Simulation summary

DFT (LDA) predicts that GeSiS2Se2 [P1] (P1 order with 67% unlike pairs) has a total energy with respect to the C2 configuration with 67% unlike-atom pairs of 0.516 meV/atom.